We ran PBEsol + dilute-defect thermodynamics with r2SCAN vibrations on interstitial Si in ScSi (Cmcm) (in an open site, not as a dumbbell, lowest such form found) (remark: not checked against measurements) and found that its base-10 logarithm of the equilibrium number of defects per lattice site at 400 °C in the stoichiometric compound is -20.5, its base-10 logarithm of the equilibrium number of defects per lattice site at 400 °C in off-stoichiometric material with 0.2 at.% excess scandium is -33.9 and its base-10 logarithm of the equilibrium number of defects per lattice site at 400 °C in off-stoichiometric material with 0.2 at.% excess silicon is -13.0.
We ran r2SCAN on interstitial H (charge 0; with a neutral H atom or a hole on O) in glassy InGaZnO4 (remark: not checked against measurements; a learned potential made the glass; such forms are almost never the stable ones; some sites aren't minima in HSE06; most sites ionize in HSE06) and found that its SD of the complete ESR hyperfine pattern from In, Ga and H (17-site average) is 18.7 mT, its lowest root-mean-square width of the overall ESR hyperfine envelope from In, Ga and H nuclei among 17 sites is 8.5 mT, its maximum standard deviation of the full EPR spectrum due to In, Ga and H hyperfine coupling among 17 sites is 25.8 mT and its site-to-site variability (1σ) of the overall EPR envelope width, taken as a standard deviation, from In, Ga and H hyperfine structure (17 sites) is 3.9 mT.
We ran harmonic transition-state theory on r2SCAN+rVV10//rev-vdW-DF2 on the reaction SiH4* → SiH3* + H* on Mo(110) precovered with 10.7 F per nm² (1.12 nm² cell) (remark: the same calculation in rev-vdW-DF2 missed its lab check on clean surfaces' barriers; the layer has a lower arrangement that the search missed; the layer rearranges into a higher form than its reference, and a lower one may exist) and found that its common logarithm of the reaction probability per surface collision from the gas phase at 300 °C, layer blocking not included is 0.0.
When a substitutional Co impurity at the Hf site (CoHf) in ordered Hf0.5Zr0.5O2 (Pc) (chemically ordered alloy, most stable configuration at every charge state) is calculated with r2SCAN (remark: the supercell may bias an open shell's anisotropy; not checked against measurements), the lowest principal value of the force dipole tensor at defect charge q = -3, Fermi level at the top of the valence band (positive when it dilates the crystal) is 0.9 eV, the intermediate principal double-force moment of the defect (elastic dipole, positive = expansive), charge -3, Fermi level at the top of the valence band is 9.2 eV and the most positive principal value of the elastic dipole tensor for charge state -3, Fermi level pinned at the VBM (positive for an expansive defect) is 13.4 eV.
We ran ωB97M-V/SMD//B3LYP-D4 with 12 explicit outer waters on the aqueous complexation reaction [Co(H2O)6]2+ + C5H5N = [Co(C5H5N)(H2O)5]2+ + H2O (ligand, in any protonation state: pyridine) (remark: this method missed its lab check; the method's mean absolute error on like measurements is 1.8 log units) and found that its log K for binding at 25 °C is 5.2 and its Δ_rG° at 25 °C is -29.9 kJ/mol.
When the gas-phase protolysis RuCp2 + HCOOH → Ru(HCOO)Cp + CpH is calculated with ωB97M-V//ωB97X-D3(BJ) (remark: this method missed its lab check on transition metals' reaction enthalpies), the ΔH_r(T = 298 K) is 195.1 kJ/mol, the Gibbs free energy of reaction at 100 °C and 1 bar is 176.4 kJ/mol, the Gibbs free energy of reaction at 200 °C and 1 bar is 171.8 kJ/mol, the Gibbs free energy of reaction at 300 °C and 1 bar is 167.3 kJ/mol and the Gibbs free energy of reaction at 400 °C and 1 bar is 163.0 kJ/mol.
We ran HSE06 ΔSCF on r2SCAN+rVV10 geometries on an O atom (in ClH3MoO3; bonded to H and Mo; donating an H bond to O) of the adsorbed product of the step O-MoCl2(OH)2* + H2O → O-MoCl(OH)3* + HCl (earlier: MoCl5 binds at O-H and loses Cl as HCl, then H2O replaces the grafted group's Cl with OH, releasing HCl (twice)) on hydroxylated α-cristobalite SiO2(101) (single silanols, 4.9 OH/nm²) (θ = 0.61 nm⁻²) (remark: not checked against measurements; the product may have lower forms) and found that its O 1s XPS peak shift in binding energy, referenced to O with 2 bonded H neighbours in H2O vapour is -2.52 eV.
We ran r2SCAN+rVV10//rev-vdW-DF2 on CHC(O)O on Rh(211) (remark: the same calculation in rev-vdW-DF2 missed its lab check; the slab's lower magnetic state isn't used) and found that its formation energy referenced to gas-phase CH4, H2O and H2 is 2.59 eV.
When Si(nPr)Cl3 adsorbed on β-Si3N4(0001) with 6.0 NH2 and 6.0 NH per nm² (molecularly adsorbed at 0.67 per nm²) is calculated with RPBE-D3//r2SCAN+rVV10 (remark: not checked against measurements), the binding energy to the surface (negative if bound) is -0.59 eV.
We ran r2SCAN+rVV10 on a single cobalt atom on the ruthenium (0001) surface covered by a full monolayer of hydrogen at fcc hollow sites (including reactive configurations with the surface) (remark: this method missed its lab check; it reacts with the surface, and a lower structure may well be missing) and found that its adsorption energy relative to the isolated gas-phase atom (positive = exothermic) is 3.16 eV.
When Li2ZnGe (P63/mmc) (r2SCAN structure) is calculated with PBEsol, the mean Fermi velocity v_F is 7.97 ×10⁵ m/s.
When the reaction Al(CH2CHCH2)(N(CH3)2)* → Al(CH2CHCH2)* + N(CH3)2* on Al/Ni-terminated NiAl(110) is calculated with r2SCAN+rVV10//rev-vdW-DF2 (remark: the same calculation in rev-vdW-DF2 missed its lab check; the saddle has no imaginary mode on a rigid slab), the intrinsic activation energy of the surface step, from the adsorbed reactant is 1.06 eV.
We ran LAK on r2SCAN geometries on a Ga atom (neighbours O at 1.86, 1.87, 1.88, 1.94 and 2.35 Å; nearest metal Ga at 3.10 Å; 2.8 Å from the defect) at interstitial H (charge 0; as H on metal; nearest metals Ga at 2.0 Å, Ga at 2.7 Å, Ga at 2.8 Å, Ga at 3.0 Å and Ga at 3.1 Å) in non-crystalline In-Ga oxide of metal composition In:Ga = 1:2 (remark: a learned potential made the glass; this form is never the stable one in HSE06) and found that its s contribution to the local spin moment in the PAW sphere is -0.001 electrons, its l = 1 projected spin population in the atom's PAW augmentation sphere is -0.002 electrons and its net spin of d character in the atom's projector augmented-wave sphere is -0.001 electrons.
When the reaction O-[C4H12NSi]* + HfCl4 → O-HfCl3* + [C4H12NSi]Cl at a full inhibitor layer of bis(dimethylamino)dimethylsilane (bound by SiMe2(NMe2)2 + H* → SiC4H12N* + C2H7N; 1.7 per nm²), less one molecule per cell, on amorphous HfO2 surface with an OH density of 6.7 nm⁻² (in-plane cell area 1.19 nm²) is calculated with ωB97M-V//r2SCAN+rVV10 (remark: not checked against measurements; from a constrained structure, not a true saddle; one patch of a glass that a learned potential made; other bonds change too), the energy of the transition state with respect to the separated reactants is -0.32 eV and the activation barrier relative to the adsorbed state is 1.91 eV.
When the +2 charge state of the peroxide created when holes self-trap in amorphous 1:2:1 In-Ga-Zn oxide (on atoms within a few Å of an O site at the top of the valence band, originally bonded to Ga at 1.92 Å, Zn at 1.92 Å, Zn at 1.95 Å, In at 2.41 Å) is calculated with r2SCAN (remark: a learned potential made the glass; not checked against measurements, and a related check on crystals missed; one site in one model), the E_CBM - E(0/2+) is 1.16 eV and the E(0/2+) - E_VBM is 0.25 eV.
When a substitutional Er impurity at the Ge site in zinc-blende Ge0.5Si0.5 is calculated with HSE06 (remark: not converged with the cell's size; a charge may not be stable; not checked against measurements; 4f levels left out), the E(0/+) - E_VBM is 0.16 eV, the E_CBM - E(0/+) is 0.93 eV, the E(−/0) - E_VBM is 0.25 eV and the E_CBM - E(−/0) is 0.85 eV.
When the reaction SiH2(g) + Cl* → SiH2Cl* (insertion in a surface bond) at a surface Si atom on Cl-covered Si(110) (1.25 nm² cell) is calculated with HSE06-D3(BJ)//r2SCAN+rVV10 with a CCSD(T) cluster correction (remark: not checked against measurements; a structure isn't fully relaxed; includes the strain of a crowded layer), the adsorption energy prior to reaction, negative for binding is -0.35 eV and the reaction energy relative to the separated reactants is -2.47 eV.
When 3R-stacked bilayer WSe2 (AbA BcB) (under +4% biaxial strain, stacking listed bottom to top, anions in uppercase) is calculated with rev-vdW-DF2 (remark: not checked against measurements), the valence band maximum with respect to the top-surface vacuum level is -5.071 eV and the conduction-band minimum (CBM) measured from the upper-surface vacuum level is -4.387 eV.
We ran a mean-field microkinetic model on r2SCAN+rVV10//rev-vdW-DF2 (worse than guessing on published processes) on thermal ALD of NiSi2 on Si-terminated NiSi2(111) from Ni(tmeda)Cl2, then SiH4, then H2 (doses: 10 Pa for 2 s then 100 Pa for 10 s then 100 Pa for 10 s, with 5 s purges, tmeda: tetramethylethylenediamine) (remark: this model missed its lab check; growth from the precursor alone may be false; the model has no sink for the precursor's carbon, so any that stays limits growth; some by-products' volatility is assumed; the precursor may be bound too weakly, as this method favours another spin; saturation is unsure, as dense layers rebuild the surface; no growth of NiSi2; that may be false, as this functional puts deposition too far uphill; not yet steady) and found that its net growth per cycle of nickel at a deposition temperature of 100 °C is 0.00 atoms/nm², its net growth per cycle of silicon at a deposition temperature of 100 °C is 0.00 atoms/nm², its net growth per cycle of nickel at a deposition temperature of 200 °C is 0.012 atoms/nm² and its net growth per cycle of silicon at a deposition temperature of 200 °C is 0.0061 atoms/nm².
When perovskite-structured GdScO3 (P21/m phase, (001) film, biaxial strain of +2%, a ≤ b in pseudocubic notation) is calculated with PBEsol on r2SCAN+rVV10 geometries (remark: not checked against measurements), the site-averaged aa component of the O Born effective charge tensor is -2.69 e, the mean O BEC along b is -2.47 e and the average dynamical effective charge of oxygen in the c direction is -2.74 e.
We ran RPA@PBEsol//r2SCAN+rVV10 on amorphous Al2O3 bearing 7.2 OH per nm², with adsorbed ZrCl4 (molecularly adsorbed at 0.90 per nm²) (remark: not checked against measurements; one small patch, and a learned potential made the glass; the surface is metastable, as it has a lower form; a bond of the surface opens) and found that its binding energy to the surface (negative if bound) is -2.27 eV.
When R3m InGaZnO4 with 11.1% of the Zn atoms replaced by W (1.4×10²¹ cm⁻³) (crystal with Ga and Zn in separate layers, periodic array of neutral dopants, at the undoped r2SCAN lattice, site symmetry m) is calculated with r2SCAN (remark: not checked against measurements), the magnetic moment per impurity atom is 2.05 μ_B, the average linear lattice expansion if the cell were free to relax is 0.648 %, the fractional change in the c lattice constant if the supercell were relaxed is 0.857 %, the linear strain transverse to c on releasing the cell constraint is 0.543 %, the linear lattice strain per unit dopant concentration is 4.75 Å3 and the calculated ΔE_g from dopant-induced strain only is -0.080 eV.
We ran rev-vdW-DF2 on loss of one Cl atom from adsorbed SiCl2OCH3 to the surface, forming SiClOCH3* and Cl*, on Si-terminated NbSi2(10-12) (remark: not checked against measurements) and found that its reaction energy E_rxn, non-interacting separate adsorbates is -0.15 eV.
We ran r2SCAN-D4//ωB97X-D3(BJ) on gaseous GeH3F (name: fluorogermane) (remark: not checked against measurements) and found that its IE_ad (rearranged cation structure) is 10.16 eV.